formula, space group, system, theory, remark, result
Y₃Cu₂Zn₄ (0 0 1) surface, C2/m, film 22.7 angstroms in thickness, HSE12s, -, work function 3.12 eV
SrSiO₃, Pna2₁, -, PBEsol, doubtful, hole mass (harmonic mean over directions) 5.384 m_e